Simulation summary

Ba2La2O5 (Cmce), temperature: 300, mass of: Ba, mass: 87.6 by Boltzmann equation in r²SCAN, with Ba's mass set to 87.6 → relative coherence contribution to the lattice thermal conductivity at 300 K (BTE, r2SCAN, one element's mass changed) 29.66 %, relative weight of four-phonon processes in the scattering of heat-conducting phonons at 300 K after changing the mass of one atomic species (r2SCAN Boltzmann transport) 11.6 %, phonon mean free path at 50% cumulative lattice thermal conductivity at 300 K (BTE, r2SCAN, one element's mass changed) 6.5 nm, κL along a at 300 K (BTE, r2SCAN, one element's mass modified) 2.02 W/mK, phonon thermal conductivity along the b axis at T = 300 K from r²SCAN Boltzmann transport calculations with the mass of one atomic species modified 1.53 W/mK, r²SCAN Boltzmann transport lattice thermal conductivity κ_lat along c at 300 K with an artificial mass for one element 1.86 W/mK